Simulation summary

DFT (r2SCAN) gives interstitial F in diamond-cubic Ge (Fd-3m) (at the measured lattice, charge -1, Td symmetry) (remark: the cell may be too small; may depend on the cell's size and k-points) a ⟨d(F–Ge)⟩ over 4 Ge neighbors of the defect F of 2.416 angstrom and a net spin magnetic moment of 0 Bohr magnetons.